First-principles data

Formula & System & Functional & Remark & ⁷¹Ga QCC (C_Q) [MHz] & EFG tensor asymmetry \\
\hline
amorphous InGaZnO4 of low density (5.24 g/cm³) & Ga atom (bonded to 4 O; 3.08 Å from the defect) at interstitial H (charge -1; as H on metal; nearest metals Zn at 1.6 Å, In at 2.0 Å, Ga at 2.9 Å, Ga at 3.1 Å and In at 3.3 Å) & r2SCAN meta-GGA & such values missed their lab check; a learned potential made the glass; usually not the lowest form at this charge & 13.2 & 0.77 \\